Calculated properties

compound	system	theory	remark	magnitude of the vacuum-level step across the film [eV]
isolated slab with 4 metal-atom layers built from bulk non-polar Pbcn Hf0.5Zr0.5O2 in the (110) orientation	indexed using lattice parameters 5.0, 5.7 and 5.2 Å, alternating planes of hafnium and zirconium, uptake of 3 H2O per 39 Å² cell on each face	LDA on r²SCAN+rVV10 geometries	not checked against measurements; it may have no barrier to the lower form; some molecules are loosely bound and turn easily; sensitive to the arrangement of H; only metastable	0.52
isolated slab with 6 metal-atom layers built from bulk non-polar Pbcn ZrO2 in the (100) orientation	hkl in the 5.0 × 5.6 × 5.2 Å cell setting, NH-for-O substitution at 1 per 29 Å² on each face	r²SCAN on r²SCAN+rVV10 geometries	not checked against measurements; the Pbcn crystal isn't quite a minimum; it may have no barrier to the lower form; sensitive to the arrangement of H; only metastable	0.00